Computed values

formula, case, method, remark, (+4/+3) charge transition level above the a-InGa3Zn2O8 VBM [eV]
C_O near the a-HfO2/a-InGa3Zn2O8 interface, 6.8 angstroms inside the InGa3Zn2O8 (amorphous) from interface 2, HSE06, one site in one model; one charge is only metastable; the glass itself may hold the carrier; includes a wider rearrangement of the stack; an unsure charge correction; its depth differs with its charge; this method missed its lab check, 3.47